compound, space group, system, theory, remark, E_form [eV]
F2 O6 P2 Te1, P-3, "neutral F vacancy, 33-atom supercell, elemental reference states", MS-B86bl, doubtful: it includes the strain energy of another functional's geometry, 4.57